Computed values

orthorhombic YBO<sub>2</sub>Se (space group Cmc2<sub>1</sub>) by DFT (r2SCAN) => effective mass of the hole polaron 2.2 m0
Ti6Co2Ni (space group Fmmm) by r²SCAN + SOC => orbital moment of Ni for a-axis magnetisation 0.024 μ_B